[r2SCAN+rVV10+SOC] B2 NiAl, hafnium at the aluminum position, 3.12% Hf: density of states within about 0.4 eV of the Fermi level = 0.426 states/eV per atom
[r2SCAN] ordered Mg2.5Zn0.5Ag in #55, nickel at the zinc position, 1 in 4: density of states within about 0.4 eV of the Fermi level = 0.300 states/eV per atom
[r2SCAN] W2Ir9Ni in #123: density of states within about 0.4 eV of the Fermi level = 0.694 states/eV per atom
[HSE06] TiPdGe in #157, tantalum at the titanium position, 1 in 9: density of states within about 0.4 eV of the Fermi level = 0.341 states/eV per atom
[BEEF-vdW] Sr2RhNi3Sb4 in P-4m2, neutral Ni vacancy (5-fold site), 30-atom cell: density of states within about 0.4 eV of the Fermi level = 0.619 states/eV per atom
[OFR2] Ti10ON in #2: density of states within about 0.4 eV of the Fermi level = 0.832 states/eV per atom
[r2SCAN+rVV10] Ba2NiP in #160: density of states within about 0.4 eV of the Fermi level = 0.614 states/eV per atom
[PBEsol] fluorite-type PtSn2, silver at the tin position, 1 in 16: density of states within about 0.4 eV of the Fermi level = 0.341 states/eV per atom
[r2SCAN] CaAg2Cu9 in C2/m, neutral Cu vacancy (site 2 of 3), 36-atom cell: density of states within about 0.4 eV of the Fermi level = 0.309 states/eV per atom
[PBEsol] SrPt2ZnIn in #119, neutral platinum-site vacancy, 25-atom cell: density of states within about 0.4 eV of the Fermi level = 0.445 states/eV per atom
[r2SCAN+D3(BJ)] Ta4Al2CN in #164, neutral nitrogen-site vacancy, 32-atom cell: density of states within about 0.4 eV of the Fermi level = 0.351 states/eV per atom
[r2SCAN] Ca3Au2AgIn3 in #157, neutral gold-on-indium antisite, 27-atom cell: density of states within about 0.4 eV of the Fermi level = 0.472 states/eV per atom
[PBEsol] ZrNbW2N4 in P-6m2, neutral N vacancy (next to 3 W and 3 Zr), 32-atom cell: density of states within about 0.4 eV of the Fermi level = 0.340 states/eV per atom
[PBEsol] Zr2AuAl2 in #127, silver at the gold position, 1 in 8: density of states within about 0.4 eV of the Fermi level = 0.443 states/eV per atom
[r2SCAN] Mg3Y3PtPd2 in #157: density of states within about 0.4 eV of the Fermi level = 0.682 states/eV per atom
[HSE06] WC-type NbN, ruthenium at the niobium position, 1 in 18: density of states within about 0.4 eV of the Fermi level = 0.080 states/eV per atom
[rVV10] NbWV2S8 in #25: density of states within about 0.4 eV of the Fermi level = 0.476 states/eV per atom, spin polarisation near the Fermi level = -15.59 %, largest spin moment on one atom = 0.980 μB
[r2SCAN] Y2VIr3 in #166: density of states within about 0.4 eV of the Fermi level = 0.558 states/eV per atom
[r2SCAN+SOC] MAX-phase Mo2GaC: density of states within about 0.4 eV of the Fermi level = 0.549 states/eV per atom
[OFR2] Ta4Cr3 in #65, tungsten at the tantalum position (15-fold site), 1 in 16: density of states within about 0.4 eV of the Fermi level = 0.847 states/eV per atom
[HSE06] Cu3AlS4 in I-42m, P substituting for S, 1 in 16: density of states within about 0.4 eV of the Fermi level = 0.465 states/eV per atom
[HSE03] Sc3Pd4Ag in R-3m, neutral Sc vacancy (14-fold site), 32-atom cell: density of states within about 0.4 eV of the Fermi level = 0.475 states/eV per atom
[r2SCAN] IrRh3 in Pmmm, neutral Ir-on-Rh antisite (next to 2 Ir and 10 Rh), 32-atom cell: density of states within about 0.4 eV of the Fermi level = 1.179 states/eV per atom
[r2SCAN] Ca2Zn3Ga4Al in #115, germanium at the aluminum position, 1 in 4: density of states within about 0.4 eV of the Fermi level = 0.273 states/eV per atom